Simulation summary

## H/Si(110), reaction Si3H8(g) + H* → SiH3* + Si2H6(g) (exchange with a surface group; the molecule's Si atom gives one of its own H atoms to the leaving group, and takes the surface's) at a surface Si atom, 1.25 nm² surface cell
ωB97M-V//r2SCAN+rVV10 with a CCSD(T) cluster correction results
remark: not checked against measurements
forward activation energy, maximum minimum-to-transition-state rise: 1.94 eV
E_rev‡, largest minimum-to-saddle rise: 1.96 eV

## fcc Au Σ7 (321)[-111] symmetric tilt GB with Bi substituted for Au, 0 K tensile test normal to the grain boundary with no lateral cell relaxation, one Bi atom for every 0.32 nm² of boundary, 44-site bicrystal model measuring 5.1 Å in its narrowest direction with a boundary every 12 Å
r2SCAN results
remark: not checked against measurements; a rearranged structure's, as its atoms slid first; usually a few % past an instability
theoretical tensile strength (peak normal stress): 6.9 GPa